| compound | method | net change in energy since the start [eV] |
|---|---|---|
| Si: silicon with 2 Si removed, in charge state −1, structure 05fbbe | r²SCAN | -1.68 |